Computed values

[GGA-PBE] magnesium mercury zinc telluride MgHgZnTe3 [C2221]: electron effective mass = 0.09 m₀
[vdW-DF-cx] B2 RuGa [Pm-3m]: N(E) within ~0.2 eV of EF = 0.932 states/eV per atom, average band velocity magnitude at EF = 4.660 10⁵ m/s
[PBE+D3(BJ)] KRbSn2O3 [R-3m], -0.8% biaxial strain in the (0001) plane: theoretical band gap = 1.1 eV
[PET-MAD-S 1.6 (machine-learned potential)] zirconium titanium molybdenum nitride ZrTi2MoN4 [R3m], +3.38% shear strain between [0001] and [1-100]: strain-induced change in total energy = 6.292 meV atom⁻¹, shear stress τ = 5.830 GPa
[PBE+D3(BJ)] SnMo3S5Se3 [P3m1], -3% uniaxial strain along [11-20]: average lateral strain = 0.578 %
[GGA-PBE] tungsten titanium oxide WTiO4 [Pnc2], -1.6% uniaxial strain along [100]: atomic volume = 11 Å3/atom
[PET-OMat-S (machine-learned potential)] silver cobalt antimonide Ag2CoSb [Fm-3m] (remark: not the ground state): formation energy per atom = 0.4 eV atom⁻¹
[Stillinger-Weber (force field)] Hg2CdSeTe2 [Imm2]: K0 = 45 GPa
[r²SCAN] Pb3Mo2O7 [I4/mmm]: atomic volume = 14 Å3/atom
[HSE03] manganese sulfide MnS [P63/mmc]: total magnetic moment per atom = 0.0 μB/atom
[GGA-PBE] MgCo6Sn6 [P6/mmm]: N(E) within ~0.4 eV of EF = 0.771 states/eV per atom
[LDA (VWN)] intermetallic PtAu2 [I4/mmm]: N(E) within ~0.2 eV of EF = 0.459 states/eV per atom, average band velocity magnitude at EF = 7.568 10⁵ m/s
[r²SCAN] Ni2Sc2N3I3 [P-6m2] (remark: doubtful: it includes the strain energy of another functional's geometry): formation energy per atom = -0.1 eV atom⁻¹
[DFT-LDA] magnesium scandium gallium oxide MgScGaO4 [R3m], +0.8% biaxial strain in the (0001) plane: reciprocal of the direction-averaged inverse hole effective mass = 1.425 m₀
[GW (G0W0@PBE)] fluorite-type SiO2 [Fm-3m]: theoretical band gap = 3.4 eV [experiment: SiO2 (amorphous, fused silica): band gap = 9.0 eV (298 K)]
[GGA-PBE] gallium indium nitride Ga2InN3 [P-3m1] (remark: doubtful: the gap is so narrow that the bands may be inverted): reciprocal of the direction-averaged inverse hole effective mass = 0.632 m₀